Computed values

We ran HSE06 on Ti substituting for Y in double perovskite Ba2YSbO6 in Fm-3m (1 in 4) and found that its a is 8.348 angstrom, its average distance from the impurity site to the 6 nearest atoms is 2.123 angstrom and its ΔV_atom/V_atom is -2.334 %.
We ran r2SCAN on S substituting for Br in Tl5Te2Br in I4/mcm (1 in 4) and found that its a is 9.069 angstrom, its cell parameter along the c axis is 13.14 angstrom, its average distance from the impurity site to the 10 nearest atoms is 3.476 angstrom and its ΔV_atom/V_atom is -1.410 %.
When a (100) slab of BaIrSnGe in No. 129 (8.4 Å thick film) is calculated with LDA (remark: doubtful: it includes the strain energy of another functional's geometry), the surface formation energy is 0.8 J/m2.
When a 2D form of Bi5SbS3Te6 in No. 8 (1 layer thick) is calculated with LDA (remark: doubtful), the E_vac − E_VBM is 5.3 eV.
When Au on the Cu site (Au_Cu) (next to 6 Ag and 6 Cu) in Ag2Cu7 in No. 148 (1-in-28 replacement) is calculated with SOGGA11, the density of states within about 0.4 eV of the Fermi energy is 0.305 states/eV per atom.
We ran PBEsol on a neutral Ti antisite on the Mg site (Ti_Mg) in MgTi3Co4 in No. 166 (supercell of 32 atoms) and found that its density of states within about 0.4 eV of the Fermi energy is 0.857 states/eV per atom, its degree of spin polarisation around EF is 16.95 %, its total magnetic moment per cell is 8.332 Bohr magnetons and its largest local spin magnetic moment μ_spin is 0.813 Bohr magnetons.
We ran HSE06 on CdGa2SiO6 in P-3m1 and found that its calculated widest gap in the density of states around EF is 2.053 eV and its calculated energy separation between the highest filled and lowest empty states is 2.053 eV.
When S substituting for C in Y3SnC in R-3m (1 in 7) is calculated with HSE06, the density of states within about 0.4 eV of the Fermi energy is 0.424 states/eV per atom.
We ran HSE06 on a (110) slab of Sr4RhAg2 in No. 12 (8.8 Å thick film) (remark: doubtful: it includes the strain energy of another functional's geometry) and found that its surface formation energy is 0.6 J/m2.
When a (001) slab of Zr6N2O in No. 58 (9.7 Å thick film) is calculated with LDA, the work function φ is 3.2 eV.
When CrIrGa2 in No. 225 is calculated with PBEsol+DMFT, the maximum long-time d-shell magnetic moment in the paramagnetic phase is 3.060 Bohr magnetons and the largest instantaneous d-shell moment m_inst is 3.381 Bohr magnetons.
We ran PBEsol on Cu on the Mn site (Cu_Mn) in Na2MnTiS4 in No. 10 (1-in-4 replacement) and found that its density of states within about 0.4 eV of the Fermi energy is 0.405 states/eV per atom, its degree of spin polarisation around EF is 8.71 %, its total magnetic moment per cell is 4.507 Bohr magnetons and its largest local spin magnetic moment μ_spin is 3.783 Bohr magnetons.
When a (100) slab of EuRhSi3 in No. 107 (4.2 Å thick film) is calculated with r2SCAN (remark: doubtful: it includes the strain energy of another functional's geometry), the surface formation energy is 1.2 J/m2.
When a (11-20) slab of BaZnGe in No. 194 (8.8 Å thick film) is calculated with HSE06, the calculated Eg^dir is 0.537 eV.
We ran SevenNet-0 (machine-learned potential) on a (11-20) slab of YNiAl4Ge2 in No. 166 (8.1 Å thick film) and found that its surface formation energy is 0.9 J/m2.
We ran r2SCAN on Ag3Cu2 in I4/mmm (remark: doubtful) and found that its density of states within about 0.4 eV of the Fermi energy is 0.238 states/eV per atom.